Relaxed structures from a DFT study of C on Si's site next to Hf on Si's site in Si3N4 (P63/m)

They can include metastable forms and reference structures, such as a clean host or a free molecule. Learned potentials proposed many of the starting structures, and made any amorphous part.

A periodic cell (CHfN96Si70, charge -1, net moment 1 μB), relaxed in DD-r2SCAN (24.8% exact exchange):
168
Lattice="0 -13.1054 0 11.3496 -6.5527 0 -3.7832 6.5527 11.5686" pbc="T T T"
Si 7.333 -10.481 0.64
N 8.582 -15.242 0.703
Si 5.356 -14.649 0.699
Si 9.982 -14.223 0.699
N 5.109 -12.96 0.663
N 1.339 -11.153 0.72
N 8.929 -11.142 0.684
Si -0.202 -10.392 0.718
N 0.019 -8.694 0.702
Si 1.611 -8.049 0.731
N 1.408 -6.337 0.721
N 5.155 -4.611 0.743
Si 3.572 -3.917 0.731
N 1.023 -2.183 0.718
N 3.778 -2.216 0.724
Si 2.413 -1.166 0.724
N 7.556 -8.762 0.806
N 4.784 -8.725 0.751
Si 9.143 -8.058 0.761
N 8.983 -6.332 0.757
Si 6.175 -7.713 0.858
N 6.415 -11.009 1.932
N 9.937 -13.28 2.149
Si 5.072 -12.013 2.106
N 3.706 -10.987 2.116
N 10.337 -17.372 2.154
Si 7.785 -15.73 2.16
N 6.197 -15.051 2.157
N 2.343 -13.337 2.175
Si 2.142 -11.623 2.173
Si 9.721 -11.553 2.183
Si 4.01 -9.286 2.207
N 2.442 -8.508 2.178
N 10.027 -8.466 2.18
Si 1.354 -5.393 2.164
Si 8.994 -5.325 2.17
Si 6.001 -5.006 2.193
N -0.015 -4.36 2.15
N 2.762 -4.391 2.172
N 7.587 -4.335 2.174
Si 0.222 -2.666 2.17
N 6.179 -6.722 2.32
N 8.579 -15.226 3.609
Si 5.364 -14.609 3.613
Si 9.98 -14.213 3.604
N 5.155 -12.896 3.615
N 1.318 -11.174 3.628
N 8.912 -11.063 3.606
Si -0.217 -10.393 3.628
Hf 6.973 -10.055 3.607
N 4.905 -9.062 3.612
N 0.01 -8.693 3.614
N 7.641 -8.15 3.613
Si 1.603 -8.048 3.609
Si 9.3 -7.869 3.622
C 6.743 -7.11 3.611
N 1.388 -6.335 3.605
N 9.261 -6.172 3.624
N 5.168 -4.503 3.608
Si 3.569 -3.876 3.607
N 1.024 -2.19 3.623
N 3.778 -2.172 3.616
Si 2.397 -1.158 3.628
N 6.18 -6.722 4.903
Si 4.011 -9.286 5.017
N 2.442 -8.51 5.038
Si 1.354 -5.393 5.047
Si -1.629 -4.998 5.03
Si 6.002 -5.006 5.023
N 2.763 -4.391 5.039
N 7.587 -4.335 5.05
Si 5.072 -12.012 5.122
Si 2.142 -11.624 5.083
N 3.705 -10.985 5.123
N -1.414 -6.725 5.056
Si 8.995 -5.325 5.077
N -0.015 -4.359 5.073
Si 0.222 -2.664 5.075
Si 7.784 -2.625 5.057
N -1.323 -1.912 5.064
N 6.196 -1.945 5.069
N 2.345 -0.232 5.084
N -1.011 2.284 5.103
N 6.416 -11.007 5.284
N 7.558 -8.759 6.424
Si 6.175 -7.712 6.366
N 8.581 -15.243 6.513
N 1.338 -11.161 6.541
N 8.928 -11.136 6.526
Si -0.202 -10.395 6.543
N 0.017 -8.696 6.522
N 4.786 -8.726 6.472
Si 1.611 -8.051 6.483
Si 9.145 -8.057 6.485
Si -1.369 -7.671 6.501
N 1.406 -6.339 6.486
N 8.985 -6.33 6.492
N 5.158 -4.609 6.472
Si 3.574 -3.917 6.478
N 1.024 -2.18 6.529
N 3.779 -2.215 6.512
Si 5.356 -1.542 6.528
Si 2.414 -1.166 6.538
N 5.11 -12.957 6.567
Si 7.332 -10.477 6.577
Si 4.001 -9.214 7.925
N 2.421 -8.515 7.935
N 6.176 -6.779 7.863
Si 1.37 -5.406 7.934
Si 5.997 -5.062 7.911
N 2.775 -4.407 7.918
N 7.574 -4.369 7.935
N -1.376 -1.956 7.943
Si -2.401 1.153 7.949
Si 5.146 -11.972 7.984
N 6.549 -10.964 8.025
N 3.782 -10.924 7.971
N -1.4 -6.75 7.963
Si -1.584 -5.035 7.96
N 0.001 -4.365 7.961
Si 0.206 -2.658 7.966
Si 7.78 -2.66 7.955
N 6.195 -1.978 7.973
N 2.385 -0.219 7.992
Si 2.2 1.5 7.973
N -1.019 2.187 7.972
Si 6.196 -7.702 9.339
Si 3.585 -3.91 9.349
Si 7.362 -10.446 9.431
N 0.001 -8.744 9.404
N 4.798 -8.712 9.375
N 7.571 -8.738 9.374
Si 1.585 -8.073 9.379
Si -1.373 -7.703 9.402
N 1.389 -6.361 9.369
N -2.409 -4.589 9.416
N 5.165 -4.606 9.355
N 1.008 -2.161 9.416
N 3.784 -2.199 9.418
Si -2.197 -1.512 9.396
Si 5.365 -1.52 9.421
N -2.38 0.205 9.392
N 5.18 0.194 9.435
N 1.371 1.938 9.426
Si -0.202 2.653 9.417
N -2.776 4.393 9.405
Si 2.41 -1.158 9.455
Si 4.002 -9.212 10.828
N 2.415 -8.532 10.823
N 6.173 -6.755 10.796
Si 1.363 -5.42 10.816
Si 5.984 -5.042 10.817
N 0.001 -4.369 10.842
N 2.77 -4.417 10.759
N 7.567 -4.367 10.827
N -1.363 -1.955 10.845
Si -2.412 1.149 10.84
Si 5.163 -11.954 10.87
N 3.788 -10.922 10.856
N 6.543 -10.916 10.866
N -1.405 -6.764 10.852
Si -1.581 -5.044 10.859
Si 0.215 -2.66 10.867
Si 7.77 -2.661 10.851
N 6.186 -1.964 10.873
N 2.392 -0.229 10.927
Si 2.211 1.49 10.873
N -1.009 2.15 10.852

A periodic cell (CHfN96Si70, charge +1, net moment 1 μB), relaxed in r2SCAN:
168
Lattice="0 -13.173 0 11.4081 -6.5865 0 -3.8027 6.5865 11.6245" pbc="T T T"
N 8.624 -15.34 0.739
Si 5.392 -14.68 0.738
Si 10.043 -14.344 0.719
N 5.186 -12.959 0.739
N 9.018 -11.328 0.731
N 1.387 -11.19 0.726
Si 7.458 -10.612 0.744
Si -0.209 -10.515 0.721
N 0.004 -8.805 0.716
N 4.745 -8.786 0.728
Si 1.588 -8.116 0.724
Si 9.297 -8.135 0.739
N 1.428 -6.39 0.734
N 8.852 -6.421 0.744
Si 3.59 -3.924 0.741
N 1.06 -2.206 0.722
N 3.815 -2.207 0.737
Si 2.436 -1.154 0.723
N 7.798 -8.943 0.84
N 5.185 -4.667 0.767
Hf 6.326 -7.594 0.896
N 10.378 -17.613 2.167
Si 7.811 -15.836 2.186
N 6.226 -15.136 2.189
N 2.391 -13.353 2.165
N 10.047 -13.422 2.185
Si 5.179 -12.012 2.192
Si 9.857 -11.709 2.188
Si 2.219 -11.628 2.181
N 6.601 -11.037 2.18
N 3.82 -10.934 2.242
Si 3.99 -9.216 2.192
N 2.409 -8.547 2.201
N 10.148 -8.483 2.187
Si 1.397 -5.446 2.192
Si 8.96 -5.431 2.198
N 0.02 -4.403 2.186
N 2.79 -4.409 2.205
N 7.576 -4.394 2.206
Si 0.266 -2.694 2.184
Si 5.946 -4.938 2.318
N 5.801 -6.671 2.657
N 7.699 -8.842 3.517
N 8.618 -15.364 3.642
Si 5.386 -14.681 3.645
Si 10.025 -14.348 3.644
N 5.203 -12.958 3.639
N 8.996 -11.294 3.624
N 1.371 -11.192 3.627
Si -0.222 -10.515 3.63
Si 7.439 -10.543 3.609
N -0.01 -8.804 3.642
Si 9.245 -8.091 3.617
N 8.993 -6.377 3.639
N 1.054 -2.194 3.643
N 3.777 -2.134 3.638
Si 2.406 -1.108 3.627
N 4.802 -8.528 3.705
Si 1.566 -8.108 3.652
N 1.412 -6.385 3.652
N 5.151 -4.396 3.722
Si 3.526 -3.827 3.669
C 5.518 -7.339 3.79
N 5.896 -6.794 5.004
Si 5.185 -12.001 5.078
Si 2.206 -11.626 5.081
N 6.587 -10.979 5.059
N 3.809 -10.941 5.063
Si 3.984 -9.236 5.136
N 2.406 -8.551 5.106
N -1.404 -6.811 5.097
Si 1.371 -5.431 5.103
Si 8.976 -5.43 5.088
Si -1.589 -5.09 5.088
Si 5.965 -4.988 5.108
N -0.008 -4.394 5.089
N 2.758 -4.389 5.113
N 7.58 -4.406 5.098
Si 0.218 -2.682 5.084
Si 7.802 -2.674 5.096
N -1.355 -1.948 5.081
N 6.229 -1.95 5.097
N 2.378 -0.173 5.078
N -1.03 2.17 5.086
N 7.58 -8.753 6.412
N 8.617 -15.361 6.543
N 5.203 -12.947 6.532
N 1.373 -11.179 6.531
N 8.972 -11.192 6.53
Si -0.22 -10.496 6.539
Si 7.389 -10.491 6.512
Si 9.192 -8.093 6.516
Si 6.16 -7.758 6.494
Si -1.393 -7.748 6.548
N 8.98 -6.376 6.536
N 1.018 -2.177 6.533
N 3.795 -2.176 6.545
Si 5.388 -1.5 6.545
Si 2.407 -1.14 6.516
N -0.012 -8.783 6.553
N 4.796 -8.783 6.571
Si 1.572 -8.099 6.562
N 1.405 -6.375 6.557
N 5.158 -4.596 6.571
Si 3.569 -3.889 6.565
N 6.189 -6.799 7.945
Si 5.177 -12.006 7.987
N 3.789 -10.977 8.001
N 6.58 -10.982 7.973
Si 3.987 -9.266 8.022
N 2.416 -8.547 8.008
N -1.426 -6.786 7.989
Si 1.374 -5.421 8.007
Si -1.601 -5.062 7.987
Si 6.007 -5.068 8.002
N -0.011 -4.385 7.991
N 2.775 -4.395 8.018
N 7.594 -4.391 7.998
Si 0.2 -2.668 7.982
Si 7.807 -2.675 7.996
N -1.396 -1.972 7.971
N 6.226 -1.957 7.996
N 2.372 -0.194 7.951
Si -2.433 1.157 7.995
Si 2.194 1.529 7.986
N -1.028 2.172 7.99
Si 7.387 -10.518 9.439
N 4.815 -8.751 9.45
N 7.598 -8.801 9.403
Si 6.228 -7.753 9.413
Si -1.392 -7.73 9.443
N -2.436 -4.623 9.445
N 1.008 -2.168 9.436
Si -2.223 -1.525 9.43
Si 2.412 -1.138 9.399
N -2.4 0.199 9.442
N 5.205 0.217 9.442
N 1.367 2.044 9.425
Si -0.229 2.698 9.44
N -2.772 4.397 9.437
N -0.014 -8.764 9.454
Si 1.579 -8.096 9.458
N 1.403 -6.373 9.456
N 5.182 -4.628 9.461
Si 3.598 -3.911 9.468
N 3.803 -2.186 9.485
Si 5.4 -1.505 9.451
N 2.409 -0.1 10.741
Si 5.145 -12.014 10.895
N 6.581 -11.034 10.904
N 3.801 -10.936 10.912
Si 4.013 -9.227 10.909
N 2.423 -8.541 10.911
N -1.417 -6.792 10.899
N 6.232 -6.824 10.874
Si 1.379 -5.427 10.907
Si -1.594 -5.07 10.895
Si 6.043 -5.107 10.893
N -0.003 -4.396 10.894
N 2.799 -4.425 10.919
N 7.62 -4.403 10.898
Si 0.185 -2.68 10.882
N -1.395 -1.977 10.885
N 6.284 -1.937 10.89
Si -2.407 1.142 10.901
Si 2.207 1.586 10.863
N -1.006 2.166 10.904
Si -3.559 3.896 10.894

A periodic cell (CHfN96Si70), relaxed in r2SCAN:
168
Lattice="0 -13.173 0 11.4081 -6.5865 0 -3.8027 6.5865 11.6245" pbc="T T T"
Si 7.376 -10.547 0.638
N 8.626 -15.319 0.704
Si 5.379 -14.725 0.697
Si 10.035 -14.3 0.702
N 5.13 -13.028 0.663
N 1.349 -11.209 0.726
N 8.976 -11.207 0.686
Si -0.204 -10.455 0.725
N 0.017 -8.747 0.711
Si 1.616 -8.091 0.739
N 1.407 -6.371 0.726
Si 3.581 -3.941 0.734
N 1.019 -2.183 0.728
N 3.794 -2.232 0.726
Si 2.424 -1.169 0.728
N 7.61 -8.818 0.807
N 4.82 -8.737 0.772
Si 9.2 -8.099 0.753
Si 6.244 -7.765 0.839
N 9.012 -6.367 0.757
N 5.172 -4.662 0.755
N 6.448 -11.079 1.938
Si 5.087 -12.081 2.112
N 3.73 -11.031 2.133
N 10.389 -17.487 2.17
Si 7.821 -15.801 2.166
N 6.22 -15.133 2.167
N 2.362 -13.399 2.185
N 9.989 -13.353 2.16
Si 2.156 -11.677 2.185
Si 9.777 -11.623 2.187
Si 4.032 -9.324 2.224
N 2.457 -8.547 2.192
N 10.055 -8.509 2.2
Si 1.352 -5.422 2.175
Si 9.026 -5.354 2.173
Si 6.02 -4.999 2.214
N -0.021 -4.377 2.164
N 2.765 -4.413 2.182
N 7.614 -4.353 2.179
Si 0.214 -2.674 2.185
N 6.284 -6.752 2.391
N 8.619 -15.308 3.625
Si 5.385 -14.682 3.629
Si 10.032 -14.292 3.621
N 5.183 -12.96 3.631
N 1.327 -11.229 3.647
N 8.959 -11.135 3.623
Si -0.217 -10.453 3.646
Hf 7.04 -10.195 3.625
N 4.945 -9.075 3.629
N 0.007 -8.746 3.631
N 7.618 -8.24 3.631
Si 1.606 -8.09 3.627
Si 9.311 -7.926 3.64
C 6.68 -7.276 3.63
N 1.385 -6.369 3.623
N 9.2 -6.223 3.641
N 5.166 -4.533 3.625
Si 3.559 -3.885 3.623
N 1.02 -2.189 3.641
N 3.79 -2.179 3.634
Si 2.404 -1.155 3.646
N 6.284 -6.752 4.867
Si 4.032 -9.324 5.035
Si 6.02 -4.999 5.036
Si 5.088 -12.078 5.15
Si 2.156 -11.678 5.108
N 3.729 -11.03 5.141
N 2.457 -8.548 5.061
N -1.421 -6.765 5.079
Si 1.352 -5.422 5.072
Si 9.027 -5.355 5.109
Si -1.632 -5.034 5.061
N -0.021 -4.376 5.096
N 2.765 -4.412 5.063
N 7.614 -4.354 5.078
Si 0.215 -2.672 5.098
Si 7.82 -2.629 5.084
N 6.22 -1.96 5.091
N -1.352 -1.921 5.081
N 2.364 -0.226 5.109
N -1.018 2.27 5.122
N 6.449 -11.076 5.314
Si 6.244 -7.765 6.42
N 8.624 -15.321 6.543
N 7.612 -8.815 6.46
N 0.015 -8.748 6.547
N 4.821 -8.738 6.487
Si 1.614 -8.093 6.513
Si 9.202 -8.097 6.529
Si -1.375 -7.714 6.534
N 1.406 -6.373 6.517
N 9.015 -6.366 6.527
N 5.174 -4.661 6.494
Si 3.582 -3.94 6.508
N 3.796 -2.232 6.543
N 5.131 -13.025 6.6
N 1.348 -11.216 6.572
N 8.977 -11.2 6.558
Si -0.205 -10.456 6.572
Si 7.376 -10.544 6.614
N 1.02 -2.18 6.558
Si 5.379 -1.55 6.561
Si 2.426 -1.168 6.569
N 6.228 -6.812 7.897
Si 6.031 -5.087 7.949
Si 5.171 -12.031 8.022
N 3.807 -10.967 7.999
Si 4.025 -9.247 7.957
N 2.437 -8.553 7.969
N -1.404 -6.785 8
Si 1.375 -5.436 7.972
Si -1.587 -5.063 8.003
N 0.003 -4.385 8.003
N 2.787 -4.431 7.956
N 7.612 -4.389 7.97
Si 0.212 -2.67 8.009
Si 7.821 -2.67 7.994
N -1.377 -1.963 7.987
N 6.227 -1.99 8.008
N 2.404 -0.214 8.03
Si -2.416 1.159 7.993
Si 2.216 1.514 8.009
N -1.024 2.191 8.009
N 6.584 -11.021 8.065
N 0.002 -8.792 9.446
N 7.615 -8.787 9.422
N 4.826 -8.748 9.415
Si 1.593 -8.114 9.422
Si -1.377 -7.741 9.448
Si 6.237 -7.743 9.389
N 1.394 -6.393 9.414
N 5.19 -4.636 9.396
Si 3.604 -3.931 9.392
Si -2.204 -1.519 9.448
N -2.395 0.205 9.44
Si 7.404 -10.504 9.48
N -2.417 -4.612 9.464
N 1.019 -2.163 9.467
N 3.807 -2.212 9.464
Si 5.394 -1.527 9.462
Si 2.431 -1.161 9.495
N 5.204 0.196 9.478
N 1.379 1.946 9.473
Si -0.204 2.665 9.461
N -2.787 4.417 9.451
N 6.21 -6.791 10.849
N 2.785 -4.44 10.811
Si 5.188 -12.014 10.917
N 3.808 -10.974 10.907
N 6.578 -10.978 10.921
Si 4.022 -9.254 10.875
N 2.427 -8.577 10.874
N -1.407 -6.795 10.905
Si 1.369 -5.447 10.866
Si -1.584 -5.066 10.914
Si 6.018 -5.07 10.866
N 0.008 -4.38 10.907
N 7.606 -4.388 10.88
Si 0.222 -2.66 10.927
Si 7.814 -2.674 10.903
N -1.364 -1.959 10.904
N 6.223 -1.971 10.921
Si -2.427 1.153 10.894
Si 2.225 1.501 10.924
N -1.016 2.157 10.903
N 2.425 -0.226 10.984

A periodic cell (CHfN96Si70, charge -1, net moment 1 μB), relaxed in r2SCAN:
168
Lattice="0 -13.173 0 11.4081 -6.5865 0 -3.8027 6.5865 11.6245" pbc="T T T"
Si 7.371 -10.533 0.643
N 8.627 -15.32 0.706
Si 5.385 -14.724 0.702
Si 10.033 -14.297 0.703
N 5.138 -13.026 0.666
N 1.346 -11.211 0.724
N 8.973 -11.2 0.688
Si -0.203 -10.446 0.722
N 0.019 -8.739 0.706
Si 1.62 -8.09 0.735
N 1.415 -6.37 0.724
N 5.181 -4.636 0.747
Si 3.59 -3.937 0.735
N 1.029 -2.194 0.722
N 3.798 -2.227 0.727
Si 2.425 -1.172 0.728
N 4.809 -8.77 0.755
N 7.596 -8.806 0.808
Si 9.191 -8.099 0.764
N 9.031 -6.364 0.76
Si 6.206 -7.753 0.86
N 6.448 -11.063 1.943
Si 5.099 -12.074 2.117
N 3.726 -11.043 2.125
N 10.39 -17.464 2.164
Si 7.825 -15.811 2.171
N 6.229 -15.128 2.168
N 2.355 -13.405 2.185
N 9.988 -13.348 2.16
Si 2.154 -11.683 2.184
Si 9.769 -11.612 2.194
Si 4.03 -9.334 2.218
N 2.455 -8.551 2.189
N 10.078 -8.509 2.191
Si 1.36 -5.421 2.175
Si 9.04 -5.353 2.181
Si 6.033 -5.032 2.204
N -0.016 -4.382 2.161
N 2.776 -4.415 2.183
N 7.626 -4.357 2.185
Si 0.223 -2.679 2.181
N 6.212 -6.757 2.332
N 8.623 -15.304 3.626
Si 5.392 -14.684 3.631
Si 10.032 -14.286 3.621
N 5.184 -12.963 3.632
N 1.325 -11.231 3.646
N 8.953 -11.12 3.623
Si -0.217 -10.447 3.645
Hf 7.008 -10.11 3.625
N 4.931 -9.108 3.629
N 0.01 -8.738 3.631
N 7.679 -8.197 3.63
Si 1.611 -8.089 3.626
Si 9.347 -7.912 3.639
C 6.776 -7.157 3.629
N 1.394 -6.368 3.623
N 9.307 -6.206 3.641
N 5.194 -4.527 3.626
Si 3.587 -3.896 3.624
N 1.029 -2.201 3.64
N 3.798 -2.184 3.634
Si 2.409 -1.164 3.645
N 6.213 -6.757 4.925
Si 4.031 -9.333 5.04
Si 6.033 -5.032 5.047
Si 5.1 -12.073 5.146
Si 2.154 -11.684 5.108
N 3.725 -11.042 5.148
N 2.456 -8.553 5.063
N -1.422 -6.76 5.08
Si 1.36 -5.421 5.071
Si 9.041 -5.353 5.101
Si -1.639 -5.024 5.053
N -0.016 -4.381 5.097
N 2.776 -4.414 5.064
N 7.627 -4.358 5.074
Si 0.223 -2.678 5.1
Si 7.824 -2.639 5.082
N 6.229 -1.955 5.093
N -1.33 -1.922 5.089
N 2.357 -0.233 5.108
N -1.016 2.294 5.128
N 6.45 -11.061 5.309
Si 6.207 -7.752 6.399
N 8.625 -15.321 6.545
N 4.811 -8.771 6.503
N 7.597 -8.802 6.456
Si 1.619 -8.092 6.515
Si 9.193 -8.097 6.517
Si -1.377 -7.71 6.532
N 1.413 -6.372 6.518
N 9.033 -6.362 6.524
N 5.184 -4.634 6.503
Si 3.592 -3.938 6.509
N 3.799 -2.227 6.543
N 5.139 -13.024 6.599
N 1.345 -11.218 6.572
N 8.973 -11.194 6.557
Si 7.37 -10.53 6.608
Si -0.203 -10.449 6.574
N 0.017 -8.741 6.553
N 1.029 -2.191 6.56
Si 5.384 -1.549 6.56
Si 2.427 -1.172 6.569
N 6.207 -6.813 7.902
Si 6.028 -5.088 7.949
Si 5.173 -12.033 8.022
N 3.801 -10.98 8.01
Si 4.021 -9.262 7.964
N 2.434 -8.559 7.973
N -1.408 -6.784 8.001
Si 1.377 -5.434 7.972
Si -1.592 -5.06 7.998
N 0.001 -4.388 7.999
N 2.789 -4.43 7.956
N 7.613 -4.392 7.973
Si 0.207 -2.672 8.004
Si 7.82 -2.673 7.993
N -1.382 -1.966 7.982
N 6.228 -1.988 8.012
N 2.396 -0.219 8.03
Si -2.413 1.159 7.987
Si 2.212 1.508 8.011
N -1.024 2.198 8.011
N 6.583 -11.02 8.063
N 0.001 -8.789 9.45
N 4.823 -8.756 9.421
N 7.61 -8.783 9.42
Si 1.593 -8.114 9.424
Si -1.38 -7.742 9.448
Si 6.228 -7.741 9.385
N 1.397 -6.394 9.414
N 5.191 -4.63 9.4
Si 3.604 -3.93 9.394
Si -2.208 -1.519 9.442
N -2.391 0.206 9.438
Si 7.4 -10.5 9.476
N -2.422 -4.613 9.461
N 1.014 -2.172 9.462
N 3.804 -2.21 9.464
Si 5.392 -1.528 9.466
Si 2.423 -1.163 9.499
N 5.208 0.195 9.48
N 1.377 1.948 9.471
Si -0.203 2.667 9.462
N -2.79 4.416 9.45
N 6.204 -6.789 10.849
N 2.785 -4.44 10.812
Si 5.19 -12.015 10.922
N 3.807 -10.979 10.909
N 6.577 -10.972 10.919
Si 4.022 -9.259 10.88
N 2.429 -8.575 10.876
N -1.413 -6.798 10.904
Si 1.371 -5.448 10.868
Si -1.59 -5.07 10.911
Si 6.015 -5.068 10.87
N 0.001 -4.392 10.894
N 7.606 -4.39 10.88
Si 0.216 -2.674 10.92
Si 7.81 -2.675 10.904
N -1.369 -1.965 10.897
N 6.219 -1.973 10.925
Si -2.425 1.155 10.893
Si 2.222 1.497 10.926
N -1.015 2.161 10.904
N 2.404 -0.229 10.979
